formula  symmetry  system  method  result  expt.
In₂Te₂S(010) slab  #44  InTe-terminated, with S beneath, from the bulk band edges  r²SCAN+rVV10  valence band maximum below the vacuum level 6.04 eV  -
CaV₂O₆(010) slab  #12  CaV₂O₆-terminated, with CaV₂O₆ beneath, from the bulk band edges  r2SCAN meta-GGA  electron affinity χ 4.40 eV  -
Mg₃CdTe₄  #115  -  r²SCAN+rVV10  nearest-neighbour bond length d(Mg–Te) 2.78 Å; nearest-neighbour bond length d(Cd–Te) 2.82 Å  -
SnTe₀.₅S₀.₅  #62  substitutionally disordered alloy  HSE06 hybrid DFT  calculated band gap with SOC 1.02 eV; calculated Eg (direct) 1.39 eV  -
CuMnCrO₄(110) slab  #74  MnCrO₂-terminated, with 2 O beneath, from the bulk band edges  r2SCAN meta-GGA  electron affinity χ 4.62 eV  -
Rh₃Ga₅(001) slab  #2  Ga-terminated, with Rh beneath  r2SCAN meta-GGA  Δz of surface Ga (positive away from the slab center) -0.03 Å  -
MoO(PO₄)  #9  -  r²SCAN+U  formation energy relative to the convex hull 6 meV atom⁻¹; D_calc 3.96 g/cc  MoO(PO4) (P4/n): density 4.19 g/cm³ (single crystal, X-ray density, X-ray diffraction)
SrRu2Zn2B  P4/mmm  (001) surface, ending in half a plane of Sr over Zn  r2SCAN meta-GGA  Δz of surface Sr (positive away from the slab center) -0.25 Å  -
Bi₂Te₂O₇(010) slab  #12  Bi-terminated, with 2 O beneath, from the bulk band edges  HSE06 hybrid DFT  electron affinity χ 2.06 eV  -
La₂SnS₅  #55  fluorine substitutional on sulfur (F_S), site 2d at 0 0.5 0.5, in the growth that favours it most  r²SCAN with HSE06 band edges  defect formation energy of the +1 charge state for EF at the valence band edge -0.12 eV; defect formation energy of the 0 charge state for EF at the valence band edge 0.47 eV  -
rock-salt SrO  Fm-3m  (210) surface, ending in half a plane of SrO over SrO  r2SCAN meta-GGA  Δz of surface Sr (positive away from the slab center) -0.04 Å; Δz of surface O (positive away from the slab center) -0.13 Å  -
beta′-MoO₃(001) slab  #14  terminated by half a layer of O, with Mo₂O₃, O, O, Mo₂O₃ and 4 O beneath  r2SCAN meta-GGA  energy of occupied surface states above the valence band maximum 0.17 eV; empty surface state depth below EC 0.25 eV; tensile surface stress τ averaged over in-plane directions 0.7 N/m  -